Calculations on Y on Si's site in diamond cubic Si [Fd-3m] (charge 0, spin 1/2, about C1 symmetry, nucleus: Si with 4 Si at 2.35 to 2.36 Å, 5.33 Å from the atom with the most spin) with DD-PBE0 on HSE06 geometries (remark: sensitive to the k-mesh) yield a net spin on the atom (in its Voronoi cell) of 0.024 electrons.